Simulation summary

PBEsol ΔSCF on r2SCAN+rVV10 geometries run on bare TiO2 anatase (101) surface, C atom (bonded to 3 H and C; one of 2 alike) of intact adsorbed acetone, adsorbed at an areal density of 0.86/nm² finished: core-level C 1s binding energy (from the vacuum level of the adsorbate-free surface, calibrated to one measured line) = 291.02 eV
r2SCAN ΔSCF on r2SCAN+rVV10 geometries run on amorphous InGaZnO4 with 6.9 OH per nm², C atom (bonded to 2 H, N and C; C-N 1.50 Å, C-C 1.52 Å; one of 2 alike) of intact adsorbed SiH2(NEt2)2, coverage 0.43 per nm² (remark: its lab check passed, but had no case like this; one small patch, and a learned potential made the glass; the surface is metastable, as it has a lower form; at best metastable, as a reacted form is lower; a bond of the surface opens) finished: core-level C 1s binding energy (from the vacuum level of the adsorbate-free surface, calibrated to one measured line) = 290.32 eV
HSE06 ΔSCF on r2SCAN+rVV10 geometries run on trimethylsilylated α-cristobalite SiO2(101) (2.4 OSiMe3/nm², 2.4 OH/nm²), C atom (in a molecule with no bond to the surface; bonded to N and 3 C; one of 2 alike) of intact adsorbed Mo(NtBu)2(NMe2)2, adsorbed at an areal density of 0.61/nm² (remark: its lab check passed, but had no case like this; one of several forms of this termination) finished: core-level C 1s binding energy (from the vacuum level of the adsorbate-free surface, calibrated to one measured line) = 290.40 eV
PBEsol ΔSCF on r2SCAN+rVV10 geometries run on clean RuAl(110) slab, C atom (bonded to H and 2 C, and to Ru of the surface; one of 4 alike) of intact adsorbed phenol, adsorbed at an areal density of 1.00/nm² (remark: its lab check passed, but had no case like this) finished: core-level C 1s binding energy (from the Fermi level, calibrated to one measured line) = 284.37 eV
r2SCAN ΔSCF on r2SCAN+rVV10 geometries run on clean C54-TiSi2(001), C atom (bonded to 3 H and O) of intact adsorbed SiMe3(OMe), adsorbed at an areal density of 0.64/nm² (remark: its lab check passed, but had no case like this; the thin slab distorts; the surface is metastable, as it has a lower form; at best metastable, as a reacted form is lower; a bond of the surface opens) finished: core-level C 1s binding energy (from the Fermi level, calibrated to one measured line) = 287.10 eV
RPBE ΔSCF on r2SCAN+rVV10 geometries run on (0001) surface of ruthenium with every fcc hollow occupied by one hydrogen atom, C atom (in a molecule with no bond to the surface; bonded to 3 H and C; one of 3 alike) of intact adsorbed AlEt3, adsorbed at an areal density of 0.99/nm² (remark: its lab check passed, but had no case like this) finished: core-level C 1s binding energy (from the Fermi level, calibrated to one measured line) = 283.83 eV
RPBE ΔSCF on r2SCAN+rVV10 geometries run on bare Ta(110), C atom (bonded to 3 H and C; one of 2 alike) of intact adsorbed acetylacetone (enol), coverage 0.81 per nm² (remark: its lab check passed, but had no case like this) finished: core-level C 1s binding energy (from the Fermi level, calibrated to one measured line) = 285.00 eV
r2SCAN ΔSCF on r2SCAN+rVV10 geometries run on hydroxylated monoclinic ZrO2 (-111) facet with 4.5 μ-OH groups per nm², C atom (bonded to 3 H and N; C-N 1.45 Å; one of 9 alike) of intact adsorbed Ta(NMe2)5, adsorbed at an areal density of 0.75/nm² (remark: its lab check passed, but had no case like this; at best metastable, as a reacted form is lower; a bond of the surface opens) finished: core-level C 1s binding energy (from the vacuum level of the adsorbate-free surface, calibrated to one measured line) = 289.58 eV
r2SCAN ΔSCF on r2SCAN+rVV10 geometries run on bare monoclinic HfO2(001), C atom (bonded to 2 F and C) of intact adsorbed hexafluorobutadiene, coverage 0.95 per nm² (remark: its lab check passed, but had no case like this; the surface is metastable, as it has a lower form; at best metastable, as a reacted form is lower; a bond of the surface opens) finished: core-level C 1s binding energy (from the vacuum level of the adsorbate-free surface, calibrated to one measured line) = 295.42 eV
r2SCAN ΔSCF on r2SCAN+rVV10 geometries run on bare Ge(100) slab with p(2×2) dimer buckling, C atom (in C6H14N; bonded to 3 H and C; one of 4 alike) of the adsorbed product of the step SiH3(NiPr2) → SiH3* + NiPr2*, adsorbed at an areal density of 0.78/nm² (remark: its lab check passed, but had no case like this; the product may have lower forms) finished: core-level C 1s binding energy (from the vacuum level of the adsorbate-free surface, calibrated to one measured line) = 289.23 eV
PBEsol ΔSCF on r2SCAN+rVV10 geometries run on bare θ-TaN(0001), ending in Ta, C atom (in C3H7O; bonded to 3 H and C; one of 2 alike) of reacted iPrOH (split into C3H7O (on Ta) and H (on Ta)), adsorbed at an areal density of 1.12/nm² (remark: its lab check passed, but had no case like this; the surface is metastable, as it has a lower form; other products may be lower) finished: core-level C 1s binding energy (from the Fermi level, calibrated to one measured line) = 284.79 eV
r2SCAN ΔSCF on r2SCAN+rVV10 geometries run on bare β-Si3N4 (0001) surface, C atom (bonded to 2 H, C and Al, and to Si of the surface) of intact adsorbed AlEt3, adsorbed at an areal density of 0.67/nm² (remark: its lab check passed, but had no case like this; the surface is metastable, as it has a lower form; at best metastable, as a reacted form is lower) finished: core-level C 1s binding energy (from the vacuum level of the adsorbate-free surface, calibrated to one measured line) = 290.50 eV
PBEsol ΔSCF on r2SCAN+rVV10 geometries run on bare Pt(111) slab, C atom (in CO; bonded to O, and to 3 Pt of the surface) of the adsorbed product of the step CCTBA → CO* + C11H10Co2O5* (CCTBA dissociates at its Co-C bond), adsorbed at an areal density of 0.94/nm² (remark: its lab check passed, but had no case like this; the program warned about the relaxation's electronic state; the product may have lower forms) finished: core-level C 1s binding energy (from the Fermi level, calibrated to one measured line) = 285.87 eV
HSE06 ΔSCF on r2SCAN+rVV10 geometries run on clean Cu2O(111) slab, C atom (in C3H7Cl2Si; bonded to 2 H and 2 C) of reacted Si(nPr)Cl3 (split into C3H7Cl2Si (on Cu and O) and Cl (on Cu)), adsorbed at an areal density of 0.81/nm² (remark: its lab check passed, but had no case like this; another termination may be more stable; the surface is metastable, as it has a lower form; includes a rearrangement of the slab; other products may be lower) finished: core-level C 1s binding energy (from the vacuum level of the adsorbate-free surface, calibrated to one measured line) = 290.46 eV
PBEsol ΔSCF on r2SCAN+rVV10 geometries run on bare Rh(111), C atom (in CH2O; bonded to 2 H and O, and to Rh of the surface) of the adsorbed product of the step OMe* → H2C=O* + H* (earlier: OMe is adsorbed alone), coverage 1.01 per nm² (remark: the product may have lower forms) finished: core-level C 1s binding energy (from the Fermi level, calibrated to one measured line) = 284.54 eV
RPBE ΔSCF on r2SCAN+rVV10 geometries run on bare W(110), C atom (in CO; bonded to O, and to 4 W of the surface) of the adsorbed product of the step CCTBA → CO* + C11H10Co2O5* (CCTBA dissociates at its Co-C bond), coverage 0.88 per nm² (remark: its lab check passed, but had no case like this; the product may have lower forms) finished: core-level C 1s binding energy (from the Fermi level, calibrated to one measured line) = 284.71 eV
PBEsol ΔSCF on r2SCAN+rVV10 geometries run on (100)-oriented Si0.5Ge0.5 with a bare surface (tilted dimers, p(2×2) superstructure), C atom (in CH3AlCl; bonded to 3 H and Al) of reacted AlMe2Cl (split into CH3AlCl (on Ge and Si) and CH3 (on Si)), adsorbed at an areal density of 0.82/nm² (remark: its lab check passed, but had no case like this; one random arrangement of the alloy; other products may be lower) finished: core-level C 1s binding energy (from the vacuum level of the adsorbate-free surface, calibrated to one measured line) = 288.84 eV
r2SCAN ΔSCF on r2SCAN+rVV10 geometries run on hydroxylated wurtzite ZnO(0001), with 5.6 bridging OH per nm², C atom (in C2H5; bonded to 2 H and C, and to Zn of the surface) of reacted ZnEt2 (split into C2H5Zn (on O) and C2H5 (on Zn)), coverage 0.92 per nm² (remark: its lab check passed, but had no case like this; the slab has an unscreened polarization field; the slab's own field lowers the top's lines by roughly 0.2 eV against the substrate's; other products may be lower) finished: core-level C 1s binding energy (from the vacuum level of the adsorbate-free surface, calibrated to one measured line) = 286.43 eV
PBEsol ΔSCF on r2SCAN+rVV10 geometries run on bare Pd(111) slab, C atom (bonded to N and 2 C, and to Pd of the surface) of intact adsorbed aniline, adsorbed at an areal density of 0.95/nm² (remark: its lab check passed, but had no case like this) finished: core-level C 1s binding energy (from the Fermi level, calibrated to one measured line) = 285.61 eV
r2SCAN ΔSCF on r2SCAN+rVV10 geometries run on bare Cu(111) slab, C atom (bonded to 3 H and N; one of 4 alike) of intact adsorbed Mo(NtBu)2(NMe2)2, adsorbed at an areal density of 0.67/nm² (remark: its lab check passed, but had no case like this) finished: core-level C 1s binding energy (from the Fermi level, calibrated to one measured line) = 285.51 eV
HSE06 ΔSCF on r2SCAN+rVV10 geometries run on AlN(0001) with 75% F coverage relative to the top-layer Al sites, C atom (bonded to 3 H and N; C-N 1.49 Å) of intact adsorbed HNMe2, adsorbed at an areal density of 1.00/nm² (remark: its lab check passed, but had no case like this; the slab has an unscreened polarization field; the slab's own field lowers the top's lines by roughly 0.55 eV against the substrate's; a bond of the surface opens) finished: core-level C 1s binding energy (from the vacuum level of the adsorbate-free surface, calibrated to one measured line) = 291.77 eV
HSE06 ΔSCF on r2SCAN+rVV10 geometries run on a-Al2O3 (7.2 F/nm²), C atom (bonded to O and 2 C; one of 2 alike) of intact adsorbed hexafluoroacetylacetone (enol), adsorbed at an areal density of 0.90/nm² (remark: its lab check passed, but had no case like this; one small patch, and a learned potential made the glass; the surface is metastable, as it has a lower form; less sure, as electrons probably drifted into a level that the hole pulls down) finished: core-level C 1s binding energy (from the vacuum level of the adsorbate-free surface, calibrated to one measured line) = 294.83 eV
RPBE ΔSCF on r2SCAN+rVV10 geometries run on bare Ir(111) slab, C atom (in C10H9Co2O4; bonded to 3 H and C; one of 3 alike) of reacted dicobalt hexacarbonyl tert-butylacetylene (split into C10H9Co2O4 (on Ir), 2 × CO (on Ir) and H (on Ir)), adsorbed at an areal density of 0.63/nm² (remark: its lab check passed, but had no case like this; other products may be lower; a charge-transfer final state, so the main line may lie higher) finished: core-level C 1s binding energy (from the Fermi level, calibrated to one measured line) = 283.65 eV
PBEsol ΔSCF on r2SCAN+rVV10 geometries run on Br/Si(100)-(2×1) (1 ML, one Br per dimer atom), C atom (in CH3; bonded to 3 H, and to Si of the surface) of reacted AlMe2Cl (split into CH3AlBrCl (with Br from the slab, with no bond to the surface) and CH3 (on Si)), adsorbed at an areal density of 0.85/nm² (remark: its lab check passed, but had no case like this; other products may be lower) finished: core-level C 1s binding energy (from the vacuum level of the adsorbate-free surface, calibrated to one measured line) = 288.61 eV